First-principles data

Compound  Space group  Method  Remark  Highest Γ-point phonon frequency [1/cm]
Ba₂SeF₂  I4/mmm  DFT-PBEsol  without LO-TO splitting  267